Relaxed structures from a DFT study of an ordered monolayer of the sulfonic acid C18H38O3S (R-SO3H → RSO3* + ½ H2, R = octadecyl) on bare Ta(110)

They can include metastable forms, forms that only their symmetry keeps from distorting, and reference structures, such as a clean host or a free molecule. Many lattices were held, and may come from another functional. Learned potentials proposed many of the starting structures, and made any amorphous part.

A slab (36 C, 74 H, 6 O, 2 S and 28 Ta atoms), relaxed in rev-vdW-DF2 with the first 14 atoms held:
146
Lattice="8.5572 8.0679 0 -3.8032 2.6893 0 0 0 54" pbc="T T F"
Ta -1.902 1.345 1
Ta 0.951 1.345 1
Ta 0 4.034 1
Ta 2.852 4.034 1
Ta 1.902 6.723 1
Ta 4.754 6.723 1
Ta 3.803 9.412 1
Ta 0 0 3.329
Ta -0.951 2.689 3.329
Ta 1.902 2.689 3.329
Ta 0.951 5.379 3.329
Ta 3.803 5.379 3.329
Ta 2.852 8.068 3.329
Ta 5.705 8.068 3.329
Ta -1.901 1.347 5.625
Ta -0.007 4.027 5.622
Ta 2.86 4.048 5.643
Ta 4.741 6.707 5.649
Ta 0.942 1.337 5.688
Ta 1.919 6.746 5.656
Ta 3.791 9.406 5.651
Ta 0.948 5.39 7.757
Ta 5.715 8.05 7.769
Ta -0.952 2.673 7.952
Ta 1.905 2.717 8.021
Ta 3.803 5.362 8.086
Ta 8.505 8.03 8.076
Ta 2.878 8.088 8.127
O 1.7 2.361 10.176
O -1.082 2.801 10.171
O 3.74 5.51 10.222
O 0.27 0.301 10.299
O 2.933 7.825 10.298
S -2.228 3.63 10.623
S 2.891 6.484 10.982
O 1.566 5.993 11.29
H 5.786 6.718 11.838
H 0.073 3.912 12.131
H 5.105 8.329 12.113
C -2.063 3.727 12.392
H -0.748 5.44 12.366
C 3.732 6.705 12.542
C 5.137 7.3 12.515
C -0.727 4.395 12.718
H 0.866 1.602 12.759
H -2.128 2.688 12.755
H 3.739 5.687 12.969
H 3.04 7.318 13.146
H 3.997 9.931 13.495
H 1.75 4.398 13.818
H 7.161 8.861 13.791
C 5.68 7.282 13.951
H 1.032 5.979 14.093
C 7.101 7.81 14.139
C -0.371 4.341 14.201
H 5.639 6.242 14.335
C 1.015 4.932 14.452
H -0.393 3.292 14.558
H 4.997 7.858 14.607
H -1.127 4.882 14.803
H -2.681 2.307 15.254
H 3.58 4.878 15.484
H 0.47 1.232 15.557
C 7.542 7.724 15.603
H 2.902 6.485 15.776
C -3.407 2.863 15.878
C 1.459 4.876 15.909
H 3.667 9.36 15.94
C 2.865 5.432 16.124
H 6.822 8.284 16.232
H 1.423 3.828 16.268
H 0.741 5.434 16.542
H -0.861 2.733 17.003
H 5.451 5.363 17.155
C -2.998 2.752 17.349
H -1.525 4.337 17.319
H 4.771 6.969 17.444
C -1.591 3.276 17.634
C 3.327 5.364 17.576
H 5.489 9.761 17.668
C 4.733 5.917 17.792
H 3.289 4.312 17.925
H 0.074 0.612 17.975
H 2.612 5.917 18.217
H 0.963 3.176 18.737
H 3.51 8.563 18.855
H 0.273 4.771 19.046
C -1.172 3.162 19.101
H 6.611 7.471 19.138
C 5.185 5.849 19.249
H -1.219 2.101 19.418
C 0.229 3.712 19.371
C 6.581 6.418 19.484
H 1.353 7.485 19.593
H -1.905 3.697 19.736
H 4.456 6.39 19.884
H 2.793 3.652 20.448
H 5.341 9.087 20.577
C 0.663 3.617 20.834
H 2.088 5.242 20.753
H 8.426 7.988 20.864
C 3.21 9.041 20.947
C 2.06 4.184 21.085
H 0.632 2.558 21.161
C 4.598 9.621 21.202
H 3.184 7.987 21.289
H -0.07 4.149 21.471
H 6.271 6.886 21.572
H 0.83 6.842 22.159
H -1.408 1.528 22.312
C 2.502 4.102 22.545
H 3.915 5.739 22.461
H -2.126 3.115 22.613
C 5.016 9.546 22.669
C 3.895 4.681 22.794
C -2.154 2.055 22.939
H 2.48 3.044 22.877
H 4.987 8.489 23.003
H 1.766 4.631 23.182
H 4.269 10.076 23.29
H 2.662 7.361 23.885
H 0.395 2.025 24.049
H 5.733 6.25 24.192
C 4.332 4.602 24.257
C -1.738 1.964 24.407
H -0.328 3.605 24.366
C 1.914 7.88 24.518
H 0.513 6.233 24.586
C -0.352 2.542 24.682
H 6.793 8.972 24.729
H 3.588 5.123 24.89
H -2.486 2.487 25.034
H 4.495 7.903 25.635
H 2.222 2.549 25.792
C 2.343 7.795 25.984
H 3.735 9.474 25.968
C 0.072 2.441 26.148
H 1.468 4.117 26.155
C 3.72 8.405 26.239
H 2.339 6.735 26.301
C 1.452 3.043 26.408
H 0.062 1.379 26.456
H 5.391 5.613 26.612
H -0.681 2.947 26.78
H 4.013 8.324 27.297
H 1.751 2.944 27.463
